Calculations on *NH3 + *Br → *NH2 + *HBr on Mo(321) with harmonic transition-state theory on optB88-vdW//rev-vdW-DF2 (remark: the same calculation in rev-vdW-DF2 missed its lab check on barriers; only an estimate, as no saddle converged) yield a common logarithm of the rate constant of the forward reaction in s⁻¹ per site, at 200 °C and unit coverages of -2.8, a common logarithm of the rate constant of the forward reaction in s⁻¹ per site, at 300 °C and unit coverages of -0.1, a common logarithm of the rate constant of the forward reaction in s⁻¹ per site, at 400 °C and unit coverages of 1.8 and a common logarithm of the rate constant of the back reaction in s⁻¹ per site, at 300 °C and unit coverages of 11.9.

Calculations on the reaction Ru(CH2CHCHCH2)(CO)3* + O* → Ru(CO)3* + CH2CHCHCH2O* on Ru(0001) with harmonic transition-state theory on optB88-vdW//rev-vdW-DF2 (remark: the same calculation in rev-vdW-DF2 missed its lab check on barriers; the saddle is only one stage's, and another may be higher; a much lower path may exist; DFT didn't follow the whole path) yield a common logarithm of the rate constant of the forward reaction in s⁻¹ per site, at 200 °C and unit coverages of -14.3, a common logarithm of the rate constant of the forward reaction in s⁻¹ per site, at 300 °C and unit coverages of -9.3, a common logarithm of the rate constant of the forward reaction in s⁻¹ per site, at 400 °C and unit coverages of -5.8 and a common logarithm of the rate constant of the back reaction in s⁻¹ per site, at 300 °C and unit coverages of -1.5.